Computed values

compound; system; method; remark; base-10 logarithm of the reaction probability per incident gas molecule at 300 °C, if not blocked by the layer
reaction Ru(PhEt)(chd)* → Ru(cyclo[CH2CHCHCHCHCH])(PhEt)* + H* on Ru(10-15) precovered with 11.8 H per nm²; 1.69 nm² cell, PhEt: ethylbenzene, chd: 1,3-cyclohexadiene; harmonic transition-state theory on r²SCAN+rVV10//rev-vdW-DF2; "the same calculation in rev-vdW-DF2 missed its lab check on clean surfaces' barriers; the barrier may be too low, as DFT didn't follow the whole path; any barrier to entering the layer is left out; may be too fast, as any rise to the separated fragments isn't counted"; 0.0
N2H4(ads) → NH2NH(ads) + H(ads) on Me-amd-precovered (2.5 nm⁻²) Ir(111); 1.61 nm² cell, Me-amd: N,N'-dimethylacetamidinate; harmonic transition-state theory on RPBE//rev-vdW-DF2; any barrier to entering the layer is left out; -8.3